| crystal | symmetry | theory | remark | computed Eg [eV] |
|---|---|---|---|---|
| KPb7Mo8O32 | I-4 | r2SCAN meta-GGA | - | 0.00 |
| Ba12MoSn4P11 | P1 | r2SCAN+rVV10 | - | 0.36 |
| Lu3O3(OH)Se | R-3m | optB86b-vdW | - | 1.76 |
| Li4Ho3ScTe8 | R-3m | HSE06 hybrid DFT | 4f levels left out | 1.45 |
| ZnAlBO4 | Pnma | r2SCAN meta-GGA | - | 4.98 |
| Ta4Ga2C | Pbam | r2SCAN meta-GGA | - | 0.00 |
| K2PbHgTe4 | I-42m | HSE06 hybrid DFT | without spin-orbit coupling | 0.10 |
| ScH2I | Pcca | r2SCAN meta-GGA | - | 1.39 |